[r²SCAN] hexagonal silicon carbide (SiC) in P63mc, one O atom replacing one Si atom at the (4,2)-type single Shockley SF on (0001), 6H polytype, Zhdanov stacking sequence running towards the silicon face, in the 0 charge state: magnetic moment of O (on the site nearest the fault plane) = 0.00 μB, magnetic moment of O (far from the fault) = 0.00 μB